Si2CN4 (space group Aea2), interstitial Ru by HSE06 hybrid DFT → dNN(Ru–C) at q = -3 1.99 Å, dNN(Ru–C) at q = -4 1.96 Å